DFT results

compound & symmetry & theory & G [GPa] & Young's modulus [GPa] \\
\hline
monoclinic SbPO₄ & P2₁/m, No. 11 & r²SCAN+rVV10 & 24 & 62 \\